Simulation summary

[r2SCAN] Y2Ir4ZnGe3 (P-4m2, no. 115): imaginary dielectric function ε_2 (interband only) at 3 eV = 12, imaginary dielectric function ε_2 (interband only) at 5 eV = 7.7
[r2SCAN] Mg2AgZn3 (R-3m): imaginary dielectric function ε_2 (interband only) at 0.5 eV = 36, imaginary dielectric function ε_2 (interband only) at 0.75 eV = 55, imaginary dielectric function ε_2 (interband only) at 1 eV = 56, imaginary dielectric function ε_2 (interband only) at 1.25 eV = 54, imaginary dielectric function ε_2 (interband only) at 1.5 eV = 43, imaginary dielectric function ε_2 (interband only) at 2 eV = 28
[r2SCAN] MgCrIn5 (P4/mmm, no. 123): imaginary dielectric function ε_2 (interband only) at 0.5 eV = 108, imaginary dielectric function ε_2 (interband only) at 0.75 eV = 84, imaginary dielectric function ε_2 (interband only) at 1 eV = 64, imaginary dielectric function ε_2 (interband only) at 1.25 eV = 48, imaginary dielectric function ε_2 (interband only) at 1.5 eV = 37, imaginary dielectric function ε_2 (interband only) at 2 eV = 24
[r2SCAN] Ta2Cr3Ge (R-3m, no. 166): imaginary dielectric function ε_2 (interband only) at 3 eV = 17, imaginary dielectric function ε_2 (interband only) at 5 eV = 12
[r2SCAN] CuSc2SeS3 (R-3m, no. 166): imaginary dielectric function ε_2 (interband only) at 0.5 eV = 31, imaginary dielectric function ε_2 (interband only) at 0.75 eV = 12, imaginary dielectric function ε_2 (interband only) at 1 eV = 4.3, imaginary dielectric function ε_2 (interband only) at 1.25 eV = 0.95, imaginary dielectric function ε_2 (interband only) at 1.5 eV = 1.3, imaginary dielectric function ε_2 (interband only) at 2 eV = 1.1
[r2SCAN] Ti4FeCo (P4/mmm): imaginary dielectric function ε_2 (interband only) at 3 eV = 20, imaginary dielectric function ε_2 (interband only) at 5 eV = 9.7
[r2SCAN] Y3Se2S (Immm, no. 71): imaginary dielectric function ε_2 (interband only) at 0.5 eV = 27, imaginary dielectric function ε_2 (interband only) at 0.75 eV = 29, imaginary dielectric function ε_2 (interband only) at 1 eV = 21, imaginary dielectric function ε_2 (interband only) at 1.25 eV = 9.6, imaginary dielectric function ε_2 (interband only) at 1.5 eV = 6.3, imaginary dielectric function ε_2 (interband only) at 2 eV = 3.1
[r2SCAN] YSc3Al8 (R3m, no. 160): imaginary dielectric function ε_2 (interband only) at 0.5 eV = 51, imaginary dielectric function ε_2 (interband only) at 0.75 eV = 23, imaginary dielectric function ε_2 (interband only) at 1 eV = 22, imaginary dielectric function ε_2 (interband only) at 1.25 eV = 27, imaginary dielectric function ε_2 (interband only) at 1.5 eV = 33, imaginary dielectric function ε_2 (interband only) at 2 eV = 39